DFT results

Ga6P3SbAs2 (Cm) was studied in r2SCAN+rVV10, where its electron effective mass m* equals 0.13 m_e.

Within GAM, MgSe (P42/mnm) (+0.8% biaxial strain in the (100) plane) (remark: without LO-TO splitting) is found to have a maximum zone-center phonon frequency (no LO-TO splitting) of 313 cm⁻¹.